Task: estimate the DFT-HSE06 result for LaPtAu3 [Imm2] (remark: doubtful: the cell and its end members may not have kept one structure).
Answer: ΔE_mix vs. I4/mmm LaAu4 and I4/mmm LaPt4 -17.91 meV/atom

Q: What does DFT-r2SCAN give for intermetallic LaPt2Au2 [Immm] (remark: doubtful: the cell and its end members may not have kept one structure)?
A: The ΔE_mix vs. I4/mmm LaAu4 and I4/mmm LaPt4 is -37.82 meV/atom.